Calculated properties

formula	space group	case	method	result
CuAu-type copper indium sulfide	-	-	AMSET without the carriers' screening of phonons (r2SCAN's bands fitted to HSE06's, with spin-orbit coupling)	n-type carrier mobility at 600 K computed with AMSET 206 cm² V⁻¹ s⁻¹; maximum n-type power factor at 600 K (AMSET) 6.9 μW/(cm K²); n-type Seebeck coefficient S (10¹⁹ cm⁻³, 600 K, AMSET) -171 μV K⁻¹; peak n-type ZT at 600 K with an assumed lattice thermal conductivity 0.32; electron mobility μe at 600 K along the second-highest-mobility axis (AMSET) 200 cm² V⁻¹ s⁻¹; intrinsic electron–polar-phonon scattering rate at 600 K 44.2 per ps
AgInS2	Pna21	temperature: 600, bands: hse06, carriers: electrons, doping: 19	AMSET without the carriers' screening of phonons (r2SCAN's bands fitted to HSE06's, with spin-orbit coupling)	n-type carrier mobility at 600 K computed with AMSET 107 cm² V⁻¹ s⁻¹; electron mobility μe at 600 K along the second-highest-mobility axis (AMSET) 103 cm² V⁻¹ s⁻¹; relative contribution of polar optical phonons to electron scattering in the pure crystal at 600 K 93 %; intrinsic electron–polar-phonon scattering rate at 600 K 80.6 per ps; μn from AMSET at 600 K and 10¹⁹ electrons/cm³ 80 cm² V⁻¹ s⁻¹; σ (AMSET, ne = 10¹⁹ cm⁻³, T = 600 K) 128 S/cm